DFT results

Al(111) (clean surface), ordered monolayer of the phosphonic acid C11H26NO3P (R-PO(OH)2 → RPO3H* + ½ H2, R = 11-aminoundecyl), coverage 3.63 molecules nm⁻², 1 per surface cell / optB88-vdW on rev-vdW-DF2 geometries (remark: not checked against measurements; noisy by about 0.05 eV) / work function of the uncoated surface: 4.23 eV